Computed values

According to LDA (VWN), ScIn2AlO6 in R3 (remark: doubtful) has a hole effective mass (harmonic mean over directions) of 2.467 m₀.
According to PBE, an oxygen-for-nitrogen substitution (ON) (next to 2 Cr and 4 Ti) in CrTiN2 in P4/mmm (1/16 substitution) has a total spin moment m_s of the cell of 19.44 Bohr magnetons and a largest local magnetic moment (spin contribution) of 2.498 Bohr magnetons.
According to SCAN, an yttrium-for-zirconium substitution (YZr) in ordered Hf0.5Zr0.5O2 in I41/a (1/4 substitution) (remark: doubtful: it includes the strain energy of another functional's geometry) has an energy of substitution of 2.42 eV.
According to rev-vdW-DF2, NbWS3Te in P3m1 (at a (0001) biaxial strain of +0.8%, indices referred to the ordered structure's axes) (remark: doubtful) has an average DOS within approximately ±0.4 eV of the Fermi level of 0.421 states/eV per atom.
According to PBE, HfTi2Si3C6 in P31m (remark: doubtful) has an effective mass of electrons of 0.34 m₀.
At the PBEsol level, ordered CdS0.25Te0.25Se0.5 in Pm (remark: doubtful: it includes the strain energy of another functional's geometry) shows an E_mix (ref. Cd4SSe3 and Cd4STe3, both Pmm2) of 7.099 meV/atom.
According to PET-OMat-S (machine-learned potential), a neutral vacant silicon site (VSi) (next to 1 Mo, 5 Si and 4 W) in ordered W0.5Mo0.5Si2 in Cmme (36-atom supercell, elemental reference states) has a formation energy E_f of 2.17 eV.
According to LDA, a sheet of AlN has a unit cell dimension a of 3.098 angstrom and an out-of-plane distance between the outermost atoms of 0.000 angstrom.
At the PBE level, the (100) face of ordered Zr0.5Ti0.5O2 in I-4m2 (5.9 Å thin film) shows an electron affinity (EA) of 4.01 eV.
At the r²SCAN level, tetragonal silver gallium disulfide (remark: doubtful: it includes the strain energy of another functional's geometry) shows a heat of formation of -0.64 eV/atom. In experiments on AgGaS2 (I-42d), the formation enthalpy is -302.8 kJ/mol, or -0.7846 eV/atom (298 K, EMF).
At the PW91 level, a copper-for-nickel substitution (CuNi) in CaNi2Si in P63/mmc (1/16 substitution) shows an average DOS within approximately ±0.4 eV of the Fermi level of 0.530 states/eV per atom.
According to PBE, the (100) surface of Hf3Ge2 in P4/mbm (10.8 Å film) has a workfunction of 3.86 eV.
At the rev-vdW-DF2 level, MoReS3Se in Pm shows an average DOS within approximately ±0.4 eV of the Fermi level of 0.422 states/eV per atom.
According to HSE06@PBE, the (001) face of ditantalum pentoxide in C2/m (10.3 Å thin film) has an electron affinity (EA) of 3.54 eV. Experiment gives Ta2O5 (phase not stated) an electron affinity of 3.3 eV.
At the PBEsol level, TiGeSi2N4O2 in P1 shows a static relative permittivity of 7.9.
According to LAK, a niobium-for-titanium substitution (NbTi) (site 3 of 3) in ordered Zr0.25Ti0.75O2 in Pm (1/6 substitution) (remark: doubtful: the moment doesn't fit the electron count, so bands are partly filled on this k-mesh) has a total spin moment m_s of the cell of 0.778 Bohr magnetons and a largest local magnetic moment (spin contribution) of 0.231 Bohr magnetons.
At the r²SCAN level, LaTh3Zn2 in Fmm2 shows an average DOS within approximately ±0.2 eV of the Fermi level of 1.076 states/eV per atom.
According to PBEsol, the (100) face of orthorhombic nickel monogermanide in Pnma (8.0 Å thin film) has a workfunction of 4.71 eV.
At the r²SCAN level, a magnesium-for-gallium substitution (MgGa) (next to 3 As and 1 P) in ordered In0.75Ga0.25P0.125As0.875 in Pm (1/4 substitution) shows a unit cell dimension a of 5.986 angstrom, a cell parameter along the b axis of 4.223 angstrom, a unit cell dimension c of 17.01 angstrom, an average bond length at the dopant site (4 nearest neighbors) of 2.586 angstrom and a lattice volume change on a per-atom basis of 0.912 %.
According to PBEsol, a neutral vacant carbon site (VC) (site 1 of 2) in tin monocarbide in P63mc (32-atom supercell, C-rich conditions) has a formation energy E_f of 0.45 eV.
According to rVV10, hexagonal graphite (carbon) has a unit cell dimension a of 2.471 angstrom and a unit cell dimension c of 6.723 angstrom. Measurements on C (P63/mmc) find a = 2.456, c = 6.706 Å (graphite).
According to LDA, the (11-20) surface of K2ClI in R-3m (9.1 Å film) has an electron affinity (EA) of 1.91 eV.
According to PET-OMat-S (machine-learned potential), K4NaAgCl6 in Cmmm has a Debye temperature derived from elastic moduli of 212.5 K.
According to HSE06, the (001) face of germanium in P43212 (H-passivated thin film, t = 10.7 Å) has a VBM depth below vacuum of 5.38 eV.